Crystal; Symmetry; System; Method; Remark; Result
the gas-phase dissociative ionization e⁻ + MoO2MeCl → Mo(O)MeCl⁺ + O + 2 e⁻; -; -; PBE0-D3(BJ)//ωB97X-D3(BJ); not checked against measurements; thermochemical threshold energy at 0 K 14.59 eV
initially bare Si0.5Ge0.5(100), with buckled dimers (p(2×2)), after adsorbing 9.8 F per nm²; -; reaction HF(g) → F(surface) + 1/2 H2(g), 1.23 nm² cell; HSE06//r²SCAN+rVV10; "r2SCAN+rVV10 missed its lab check on metals; a rebuilt layer, which a real surface needn't reach; one random arrangement of the alloy"; mean reaction energy (from zero up to this coverage) -1.50 eV
am-InGaZnO4; -; "Ga atom (bonded to 4 O; 3.55 Å from the defect) at an O vacancy holding one H (charge +1; as H on metal; the missing O was bonded to 2 In, 1 Ga and 1 Zn; nearest metals In at 2.0 Å, Zn at 2.1 Å, Ga at 2.2 Å, In at 2.8 Å and Zn at 3.2 Å)"; HSE06 on r²SCAN geometries; "such values missed their lab check; a learned potential made the glass; the sign means little, as η is near 1"; quadrupole coupling C_Q of ⁷¹Ga 25.8 MHz
a 5-atom Rh cluster on TiN(111), with a full layer of NH in the places of the next N; -; unreacted with the surface; DFT (PBEsol); "the same calculation in r2SCAN+rVV10 missed its lab check; a lower flat form between the capping groups may have been missed; rests on an intact structure that is metastable against reacting with the surface; the program warned about an electronic state; an idealized termination"; energy of the heaped or upright form less the flat-lying form -2.83 eV
α-cristobalite SiO2(101) with 4.9 NH2 per nm² and adsorbed AlCl3; -; molecular adsorption, coverage 0.61 nm⁻²; RPBE-D3//r²SCAN+rVV10; "not checked against measurements; the surface is metastable, as it has a lower form"; adsorption energy (against half a free Al2Cl6 molecule) -1.58 eV
AlMe3 adsorbed on β-Si3N4(0001) with 6.0 Si-H and 6.0 NH per nm²; -; coverage 0.67 per nm², intact; r²SCAN+rVV10; -; "net Bader charge on the adsorbate 0.02 e; vacuum level shift on adsorption 0.62 eV"
Mn at the Σ9 (221)[1-10] symmetric tilt grain boundary in fcc Cu; -; substituting for Cu, 5.21 solute atoms per nm²; DFT (PBEsol); -; magnetic moment of the Mn solute 3.45 μB
reaction Co(acac)2* → Co(CH3C(O)CHC(CH2)O)(acac)* + H* on Si-terminated CoSi2(111); -; acac: acetylacetonate; optB88-vdW//rev-vdW-DF2; the same calculation in rev-vdW-DF2 missed its lab check; "activation barrier from the adsorbed reactant 0.41 eV; energy of the transition state relative to the gas-phase reactant -1.58 eV"
an isolated pair of neutral K and Pd atoms; -; lowest electronic state found, positive if the Pd end is positive; scalar-relativistic r²SCAN; -; "dipole moment (2 Å apart) -5.83 D; dipole moment (2.2 Å apart) -5.98 D"
surface reaction MoF3(a) → MoF2(a) + F(a) on the Si termination of hexagonal MoSi2(10-11); -; -; RPBE//rev-vdW-DF2; "the surface itself rearranges; a bond is so stretched that an adsorbate may be little more than its pieces; the saddle has no imaginary mode on a rigid slab; the barrier may be too low, as DFT didn't follow the whole path; the barrier may be far too high, as the path may not begin at the reactant's lowest pose; the path may not begin at the reactant's pose"; activation barrier from the adsorbed reactant 0.65 eV
H2* on Mo(110) with C5H5 preadsorbed at 1.7 nm⁻²; -; periodic surface cell of 1.75 square nanometres; RPBE//rev-vdW-DF2; the same calculation in rev-vdW-DF2 missed its lab check on clean surfaces; adsorption energy (negative if bound) -0.17 eV
[MoF4(OH)(H2O)]- in aqueous media; -; oct., spin mult. 3; B3LYP-D4/C-PCM with 12 explicit outer waters; -; "mean bond length from Mo to F 1.985 Å; mean bond length from Mo to hydroxide 1.933 Å; mean bond length from Mo to water 2.130 Å; number of hydrogen bonds donated to the outer waters 3; number of hydrogen bonds accepted from the outer waters 6"
tetragonal (P42/nmc) HfO2 with La on 9.38% of the cation sites and P on 9.38% of the cation sites; -; stress-free, one quasi-random Hf26La3P3O64 cell; DFT-LDA; "the same calculation in r2SCAN+rVV10 missed its lab check; the tetragonal cell is distorted, and is tetragonal only on average"; "mean static permittivity (at fixed strain) 31.6; lowest principal static permittivity (at fixed strain) 25.0; middle principal static permittivity (at fixed strain) 29.2; highest principal static permittivity (at fixed strain) 40.6"
gaseous GeEtCl3; -; name: trichloro(ethyl)germane; ωB97M-V//ωB97X-D3(BJ); -; "Cl 3p share of the extra electron's orbital in the relaxed anion 40 %; Ge 4s share of the extra electron's orbital in the relaxed anion 25 %; Ge 4p share of the extra electron's orbital in the relaxed anion 23 %; C 2p share of the extra electron's orbital in the relaxed anion 5 %; root-mean-square radius of the extra electron's orbital in the relaxed anion 2.2 Å"
(111)-oriented silicon in which every top surface atom carries one H atom; -; etch step (*Si)GeH(OH)2 → *Si(OH) + GeH(OH)(g) (GeH(OH) leaving), lateral cell size: 1.15 nm²; r²SCAN+rVV10; its k-points omit Γ, so the gap may be too wide; lowest unoccupied level of the slab (after the step, with any gaseous product gone, relative to vacuum) -3.56 eV
formation of NH2N* and H* from NH2NH* on the Mo/N-terminated β-Mo2N(001) slab; -; -; harmonic transition-state theory on RPBE//rev-vdW-DF2; -; "log10 of the forward rate constant in s⁻¹ (200 °C) 0.7; log10 of the forward rate constant in s⁻¹ (300 °C) 2.9; log10 of the forward rate constant in s⁻¹ (400 °C) 4.4; log10 of the backward rate constant in s⁻¹ (300 °C, per site at unit coverages) 0.8"
NH3 adsorbed on the Ru (10-15) facet; -; -; RPBE//rev-vdW-DF2; the same calculation in rev-vdW-DF2 missed its lab check; adsorption energy (negative if bound) -0.85 eV
bare Co(0001) surface; -; reaction WCl5 → WCl4* + Cl*, 10 Pa gas pressure, 0.84 nm² cell; transition-state theory on r²SCAN+rVV10; "this method missed its lab check on sticking probabilities; its electronic state is in doubt"; "Arrhenius activation energy of the reaction from the adsorbed state (250 °C) 0.14 eV; log10 of the prefactor of the reaction from the adsorbed state in s⁻¹ (250 °C) 12.4; log10 of the rate constant of the reaction from the adsorbed state in s⁻¹ (250 °C) 11.0; log10 of the reverse rate constant in s⁻¹ (250 °C) 6.7; log10 of the forward rate per site in s⁻¹, ignoring the reverse reaction (250 °C) 4.1"
RhCl3 adsorbed on Rh(111); -; -; optB88-vdW//rev-vdW-DF2; "the same calculation in rev-vdW-DF2 missed its lab check on binding energies; some starts fell apart, so it may be short-lived"; "harmonic free energy of adsorption at 10 Pa (200 °C) -3.50 eV; harmonic free energy of adsorption at 10 Pa (300 °C) -3.23 eV; harmonic free energy of adsorption at 10 Pa (400 °C) -2.96 eV"
gas-phase dissociation SiF(OMe)⁺ → Si(OMe) + F⁺; -; -; ωB97M-V//ωB97X-D3(BJ); not checked against measurements; dissociation energy at 0 K 14.46 eV
gaseous Y(NH2)2; -; name: diamidoyttrium; binary-encounter-Bethe (BEB) theory on Hartree-Fock orbitals with an ωB97M-V threshold; "not checked against measurements; Hartree-Fock's electronic state may differ from DFT's"; "total electron-impact ionization cross section at 8 eV 1.40 Å²; total electron-impact ionization cross section at 10 eV 2.20 Å²; total electron-impact ionization cross section at 12 eV 3.19 Å²; total electron-impact ionization cross section at 15 eV 4.55 Å²; total electron-impact ionization cross section at 20 eV 6.58 Å²; total electron-impact ionization cross section at 30 eV 8.89 Å²"
cubic scandia; Ia-3; Ti-for-Sc substitution, 8a site, CN = 6 (O), d_avg = 2.12 Å; HSE06 hybrid DFT; this method missed its lab check on levels; "zero phonon line (hole capture at charge 0) 3.71 eV; relaxation energy (hole capture at charge 0) 1.18 eV; mean phonon energy (hole capture at charge 0) 72 meV; lower bound on the Huang Rhys factor (hole capture at charge 0) 16.3; classical barrier to nonradiative capture (hole capture at charge 0) 1.36 eV; emission peak if radiative (hole capture at charge 0) 2.53 eV"
gas-phase reaction Sb(OiPr)3 + H2O → Sb(OH)(OiPr)2 + iPrOH; -; -; ωB97M(2)//PBE0-D3(BJ); "not checked against measurements; the barrier from the reactants' complex may be much higher"; activation enthalpy at 298 K (one step, from separated reactants) 36.0 kJ/mol
Br2 adsorbed on hydroxylated m-ZrO2(-111), 4.5 bridging OH nm⁻²; -; molecular adsorption, coverage 0.75 nm⁻²; rev-vdW-DF2//r²SCAN+rVV10; "not checked against measurements; a bond of the surface opens"; adsorption energy (negative if bound) -0.80 eV